DFT results

K2AgSbCl6 (Fm-3m) by optB88-vdW -> theoretical Eg 1.3 eV
Au4C3 (R-3m), P = 2.5 GPa by GGA-PBEsol -> electronic density of states near the Fermi level (within about 0.2 eV) 0.421 states/eV per atom
BiSb (R3m), +4.5% uniaxial strain along [0001], other dimensions held by MACE-MPA-0 (machine-learned potential) (remark: doubtful: it relaxed to a cell whose proportions differ from the given one's by over 8%) -> lowest zone-centre optic mode frequency (negative when imaginary) 107.0 cm^-1
In2SeS (P-6m2) by PBE+D3(BJ) -> reciprocal of the direction-averaged inverse hole effective mass 0.167 m₀, shear modulus (VRH average) 16.10 GPa, Young's modulus E in the Hill approximation 40.64 GPa, elastic modulus C11 69.33 GPa, elastic modulus C12 24.20 GPa